Calculated properties

InBNP [Cm]
functional: DFT-PBEsol
remark: without LO-TO splitting
highest phonon wavenumber at q = 0 (without LO–TO splitting): 1154 cm⁻¹

ZrTa2NbN4 [P4mm], (110) surface, 8.8 Å film
functional: r²SCAN+D3(BJ)-ATM+SOC
remark: doubtful: it includes the strain energy of another functional's geometry
γ_surf: 1.62 J/m^2

rhombohedral LaGaO3 [R-3c], Hg substituting for Ga, 1 in 6
functional: DFT-r2SCAN
energy of substitution: 6.94 eV

Pd6Cu2Ge [C2/m]
functional: DFT-PBEsol
DOS within ~0.4 eV of EF: 0.575 states/eV per atom

ferberite (FeWO4) [P2/c], (001) surface, 9.8 Å film
functional: DFT (LDA)
DOS within ~0.2 eV of EF: 0.521 states/eV per atom
spin polarisation near the Fermi level: -100 %
largest atomic spin magnetic moment: 3.453 Bohr magnetons

Ni4CuRhAl8 [Cmmm]
functional: DFT-HSE06
formation energy: -0.17 eV/atom

InSbGeTe4 [R3m], sheet, 1 layer
functional: HSE03
theoretical direct gap Eg,dir: 1.030 eV

La2CoPtO6 [P21/c], (010) surface, 5.8 Å film
functional: DFT-PBEsol
net magnetic moment μ: 0.30 μB per atom

BaPtTe [Cmcm]
functional: PET-MAD-S 1.6+D3(BJ) (machine-learned potential)
average volume per atom: 28.7 A^3/atom

HfNb2N [P4/nmm]
functional: DFT-HSE06
remark: doubtful: it includes the strain energy of another functional's geometry
formation energy: -0.85 eV/atom

InAl5Se5S [Cm]
functional: r²SCAN+D3(BJ)
average volume per atom: 25.0 A^3/atom

wollastonite-type CaGeO3, Ge-site Te (TeGe) (site 2 of 3), 1-in-6 replacement
functional: BEEF-vdW
remark: doubtful: it includes the strain energy of another functional's geometry
energy of substitution: 2.68 eV

Ti6CN2O3 [P-1], neutral N monovacancy (VN), 36-atom cell, μi = μi(pure element)
functional: PET-OMAD-S (machine-learned potential)
ΔEf: 3.52 eV

Hf3BSe3 [P21/m], (010) surface, t_film = 8.9 Å
functional: DFT-HSE06
DOS within ~0.2 eV of EF: 0.239 states/eV per atom

VNi6Si [P4/mmm]
functional: DFT-r2SCAN
remark: doubtful: the average over energy may be far from the value at the Fermi level itself, and can even change the other way
DOS within ~0.4 eV of EF: 0.799 states/eV per atom

HfZrS2Te2 [Cm], sheet, 1-layer-thick film
functional: HSE06+D3(BJ)
remark: doubtful: it includes the strain energy of another functional's geometry
formation energy: -1.27 eV/atom

BaMgGa [P4/nmm]
functional: DFT-PBEsol
average volume per atom: 29.4 A^3/atom

L12 Fe3Pt [Pm-3m], Pt-site Sb (SbPt), 1-in-8 replacement
functional: BEEF-vdW
remark: doubtful: it includes the strain energy of another functional's geometry
energy of substitution: 0.70 eV

LaRhSi [P213], (001) surface, t_film = 9.5 Å
functional: MACE-MPA-0 (machine-learned potential)
γ_surf: 1.18 J/m^2

BeZn4S5 [R3m]
functional: DFT-PBEsol
lowest Γ-point phonon frequency excluding acoustic modes (imaginary reported as negative): 51.37 cm⁻¹

PbSnSTe [Cm], (010) surface, t_film = 10.7 Å
functional: DFT-r2SCAN
VBM depth below vacuum: 4.58 eV

RbAuC2 [P4/mmm], Na substituting for Rb, 1 in 8
functional: DFT-r2SCAN
theoretical largest eigenvalue gap in the neighborhood of the Fermi level: 2.123 eV
theoretical occupied-unoccupied gap: 2.123 eV

Rh2CoAl3 [P4/mmm], (101) surface, t_film = 11.1 Å
functional: DFT (LDA)
net magnetic moment μ: 0.00 μB per atom

CaAg2Zn2 [I4/mmm], Ag-site In (InAg), 1-in-10 replacement
functional: r²SCAN+D4+SOC
DOS within ~0.4 eV of EF: 0.412 states/eV per atom